First-principles data

| crystal | space group | case | theory | result | observed |
|---|---|---|---|---|---|
| fcc iron | - | - | PET-OMat-S (machine-learned potential) | G_Hill 100.1 GPa; Hill-averaged Young's modulus 230.1 GPa; elastic constant C11 169.6 GPa; elastic constant C12 79.46 GPa; elastic constant C44 169.3 GPa; Voigt-Reuss-Hill Poisson ratio ν_VRH 0.150 | Young's modulus 120 GPa (austenite (fcc), 1185 K, dynamic technique), C11 154 GPa (fcc, 1428 K), C12 122 GPa (fcc, 1428 K), C44 77 GPa (γ (fcc), single crystal, 1428 K, adiabatic, approximate); Fe (Im-3m): shear modulus 80.26 GPa (298 K), Poisson's ratio 0.293 (293 K, soft) |
| ScTi6Nb | P-6m2 | - | DFT-PBE | ΔH_f 0.1 eV atom⁻¹ | - |
| ordered Hf0.4Zr0.6O2 | R-3m | at 7.5 GPa | DFT-PBE | cell volume per atom 11 Å3/atom | - |
| zinc-blende GaSb | F-43m | - | MS2 | G_Hill 33.05 GPa; Hill-averaged Young's modulus 82.58 GPa; elastic constant C11 85.99 GPa; elastic constant C12 39.39 GPa; elastic constant C44 41.77 GPa | shear modulus 34 GPa (polycrystal, 298 K), Young's modulus 85 GPa (polycrystal, 298 K), C11 88.5 GPa (ZnS type, single crystal, adiabatic), C12 40.4 GPa (ZnS type, single crystal, adiabatic), C44 43.3 GPa (cubic, 298 K) |
| Sr3RuMn2O9 | P63/mmc | - | PBE+U | cell parameter a 5.587 Å; length of lattice vector c 13.82 Å | - |
| PbZrS3 | Pnma | - | PET-OMat-S (machine-learned potential) | ΔH_f -1.2 eV atom⁻¹ | - |
| Sc2AsPO8 | I-4m2 | - | SevenNet-0+D3(BJ) (machine-learned potential) | lowest zone-centre optic mode frequency (negative when imaginary) 99.05 cm⁻¹ | - |
| Na6GeS | P-6m2 | - | DFT-PBE | cell volume per atom 26 Å3/atom | - |
| ZnGeCSe | I2_12_12_1 | - | SevenNet-l3i5 (machine-learned potential) | cell volume per atom 18 Å3/atom | - |
| Ga5AlN6 | Cm | - | PBE+D3 | cell volume per atom 12 Å3/atom | - |
| MgSnZnO3 | P3m1 | - | DFT-PBE | hole conductivity effective mass (directional harmonic mean) 7.944 m_e | - |
| CrMoN3F3 | Cm | - | PET-OMat-S (machine-learned potential) | lowest zone-centre optic mode frequency (negative when imaginary) -43.55 cm⁻¹ | - |
| LiIn | Pm-3m | - | PBEsol+SOC | DOS near E_F (about ±0.2 eV) 0.290 states/eV per atom; average band velocity magnitude at E_F 12.05 10⁵ m/s; ΔE relative to Fd-3m -6.51 meV per atom | - |
| BaSrHf2O6 | Pmm2 | +2% biaxial strain in the (100) plane | SevenNet-l3i5+D3(BJ) (machine-learned potential) | cell volume per atom 15 Å3/atom | - |
| ordered ZnS0.5Se0.5 | P-4m2 | +0.5% biaxial strain in the (001) plane | GLLB-SC | hole conductivity effective mass (directional harmonic mean) 0.333 m_e | - |
| MoSSe | P-6m2 | - | PBE+D3(BJ) | G_Hill 43.67 GPa; Hill-averaged Young's modulus 105.0 GPa; elastic constant C11 208.5 GPa; elastic constant C12 47.22 GPa; elastic constant C13 11.84 GPa | - |
| ordered Ge0.9375Si0.0625 | Pm | - | DFT-PBEsol | computed band gap 0.0 eV | - |
| TiSi3O8 | P2/m | - | DFT-r2SCAN | transverse elastic wave velocity in the polycrystal 6.671 km s⁻¹; Θ_D (elastic) 1081 K | - |
| NbV3O8 | Cmmm | - | DFT-PBEsol | DOS near E_F (about ±0.4 eV) 0.444 states/eV per atom; degree of spin polarisation around E_F 90.13 %; max. atomic spin moment m_s 1.310 Bohr magnetons | - |
| ordered AlSb0.5P0.5 | Ima2 | - | HSE06@PBE | computed band gap 0.9 eV | - |
| Y2ScInN4 | R3m | -2.4% biaxial strain in the (11-20) plane | DFT-PBEsol | hole conductivity effective mass (directional harmonic mean) 0.421 m_e; energy relative to the unstrained structure 18.83 meV per atom; mean in-plane stress σ_∥ (positive = tensile) -9.773 GPa | - |
| BaTeF6 | Fdd2 | - | DFT-r2SCAN | maximum first-shell Ba–neighbour separation r_max 3.119 Å | - |
| NaLiAs2Se4 | Cm | -1% uniaxial strain along [010] | DFT-PBEsol | computed E_g^dir 0.592 eV | - |
| Cd2Zn2Se3Te | Pmm2 | +2.4% shear strain between [001] and [010] | PET-MAD-S 1.6 (machine-learned potential) | lowest zone-centre optic mode frequency (negative when imaginary) 41.54 cm⁻¹ | - |